Calculated properties

We ran HSE06+D3(BJ)//r2SCAN+rVV10 on a single Co adatom on hydroxylated monoclinic HfO2(-111), with 2.3 terminal OH and 2.3 bridging OH per nm² (unreacted with the surface) (remark: the same calculation in r2SCAN+rVV10 missed its lab check) and found that its binding energy against the free atom (positive if bound) is 1.32 eV.